Simulation summary

orthorhombic Cd$_2$SeTe in Pmm2 by DFT-HSE06 → theoretical bandgap 1.3 eV
rhombohedral NaKH$_2$ in R3m by DFT (LDA) → formation energy per atom -0.2 eV/atom
orthorhombic Ag$_4$Zn$_2$InGa in Cmmm by DFT-PBEsol → density of states N(E) averaged over approximately E$_F$ ± 0.2 eV 0.281 states/eV per atom
orthorhombic Sn$_8$SSe$_6$Te in Cmmm by PET-OMAD-S (machine-learned potential) → volume 27 A^3/atom